Calculated properties

At the r2SCAN molecular dynamics level, the recoil ejection of H from the surface of Si(100)-(2×1), with one NH2 and one H on each dimer, and every NH2 on the same side of the row (kick along the outward normal to the H atom, which has 1 H-Si bond to the surface and lies 0.89 Å below the highest atom, 1.18 nm² cell at 0 K) (remark: not checked against measurements) shows an outward kinetic energy left to the H once it has escaped (estimated after a recoil of 3.684 eV) of 0.09 eV and an outward kinetic energy left to the H once it has escaped (estimated after a recoil of 5.189 eV) of 1.64 eV.